Computed values

r2SCAN run on diffusion of the Mo vacancy along the coincidence interface of tetragonal MoSi2(110) with Ti-terminated TiN(111), coincidence-site match of 4:9 surface cells, θ = 0.1°, TiN strain 0.9%, 0.6% (remark: this method missed its lab check; an idealized interface) finished: segregation energy from the same defect in bulk MoSi2 (negative if bound) = -1.99 eV
RPBE run on diffusion of the Si self-interstitial along the coincidence interface of tetragonal MoSi2(110) with β-Si3N4(0001), coincidence-site match of 3:1 surface cells, θ = 29.9°, Si₃N₄ strain 3.1%, 2.8% (remark: the same calculation in r2SCAN missed its lab check; an idealized interface) finished: segregation energy from the same defect in bulk MoSi2 (negative if bound) = -5.20 eV
RPBE run on diffusion of the pair of substitutional S and a vacancy on Si sites along the coincidence interface of tetragonal MoSi2(110) with Ru(0001), matched at 7:19 surface cells, rotated by 4.2°, Ru strained by 1.6% and 1.3% (remark: the same calculation in r2SCAN missed its lab check; an idealized interface) finished: segregation energy from the same defect in bulk MoSi2 (negative if bound) = -0.96 eV
PBEsol run on diffusion of the pair of substitutional S and a vacancy on Si sites along the (114)[1-10] symmetric tilt grain boundary in C11b MoSi2 (remark: not checked against measurements) finished: segregation energy from the same defect in bulk MoSi2 (negative if bound) = -2.57 eV
PBEsol run on diffusion of the interstitial N along the coincidence interface of tetragonal MoSi2(110) with Ti(0001), commensurate 4:9 supercell, rotated 0.1°, with Ti strained 2.8%/2.5% (remark: the same calculation in r2SCAN missed its lab check; an idealized interface; the defect probably lies lower away from the interface) finished: segregation energy from the same defect in bulk MoSi2 (negative if bound) = -5.45 eV